DFT results

At the HSE06@PBE level, rhombohedral ordered In₀.₅Ga₀.₅AlSe₃ (#146) (+2% strain along [11-20], no Poisson relaxation) (remark: doubtful: the step to a band edge, which was taken from another method's bands, may not hold here) shows a calculated band gap of 0.8 eV. At the r²SCAN level, Zr₂InC MAX phase shows a DOS near E_F (about ±0.2 eV) of 0.268 states/eV per atom. At the r²SCAN+rVV10 level, tetragonal Pb₂OS (#115) shows a calculated smallest direct gap of 0.733 eV. According to GGA-PBEsol, monoclinic InB₂N₂Sb (#8) has a mean bond length between the Sb site and its 2 nearest neighbours of 2.263 Å. At the GGA-PBEsol level, Ag2ZnSnS4 (Pmn21) shows a lowest zone-center optical phonon frequency (negative if imaginary) of 30.97 cm^-1. At the r²SCAN level, hexagonal WTiSe₂Te₂ (#187) (remark: doubtful: it includes the strain energy of another functional's geometry) shows a formation energy of -0.6 eV per atom. According to PBE+D3(BJ), trigonal Pt₂SnTe₆ (#164) (under uniaxial strain of -2% in the [1-100] direction) has a DOS near E_F (about ±0.2 eV) of 0.471 states/eV per atom, a strain energy of 2.417 meV per atom and a σ (uniaxial, tension positive) of -1.433 GPa. According to r²SCAN, ScInAl2As4 (I4/mmm) has a length of lattice vector a of 5.457 Å, a unit-cell parameter c of 10.94 Å, a volumetric mass density of 5.236 g cm⁻³ and an average nearest-neighbor distance ⟨d_NN⟩ of 2.728 Å.